DFT results

| Crystal | Space group | Theory | Remark | Result | experiment |
|---|---|---|---|---|---|
| zinc monoselenide | P6_3/mmc | DFT (LDA) | - | formation enthalpy -0.41 eV per atom | ZnSe (F-43m): formation enthalpy = -159.1 kJ/mol (298 K) |
| ZnHgSe2 | P3m1 | DFT (r2SCAN) | doubtful: the gap is so narrow that the bands may be inverted | CBM effective mass 0.03 m₀ | - |